Computed values

Task: estimate the rev-vdW-DF2 result for the reaction CH3OH* + F* → CH3O* + HF* on Ru(0001) precovered with 11.8 F per nm² (1.02 nm² cell) (remark: this method missed its lab check on clean surfaces' barriers; an adsorbed state may be short-lived; only an estimate, as no saddle converged).
Answer: reverse activation barrier from the separately adsorbed products 1.25 eV

Task: estimate the optB88-vdW//rev-vdW-DF2 result for the WSi$_2$(112) surface reaction WOCl$_4$* → WCl$_4$* + O* (tetragonal structure, Si-terminated slab, 14.5 at./nm² of preadsorbed Si) (1.24 nm² cell) (remark: the same calculation in rev-vdW-DF2 missed its lab check on clean surfaces' barriers; the surface itself rearranges; an adsorbed state may be short-lived; the layer rearranges into a lower form than its reference; the barrier may be too high, as the path starts above the reactants' lowest state; the saddle has no imaginary mode on a rigid slab; the search may have missed a lower arrangement of the layer; further bonds break past the saddle).
Answer: reverse activation barrier from the separately adsorbed products 1.96 eV

Q: What does r²SCAN+rVV10//rev-vdW-DF2 give for the reaction Si3H8* → SiH3SiH2* + SiH3* on Co/Si-terminated CoSi(100) precovered with 3.4 CH2CHCH2 per nm² (1.17 nm² cell) (remark: the same calculation in rev-vdW-DF2 missed its lab check on clean surfaces' barriers; the layer rearranges into a higher form than its reference, and a lower one may exist; the barrier may be far too high, as the path may not begin at the reactant's lowest pose; a lower path, on which other bonds change too, may exist; the slab's lower magnetic state isn't used)?
A: The reverse activation barrier from the separately adsorbed products is 3.35 eV.

Q: What does RPBE//rev-vdW-DF2 give for the surface reaction CH$_3$CHCH$_2$* → CH$_2$CHCH$_2$* + H* over IrSi(011), Si-terminated, axes b < a < c, with a preadsorbed Cl density of 5.1 per nm² (1.57 nm² cell) (remark: the layer rearranges into a higher form than its reference, and a lower one may exist)?
A: The reverse activation barrier from the separately adsorbed products is 0.50 eV and the energy of the transition state less that on the clean surface, both relative to the gas is 1.06 eV.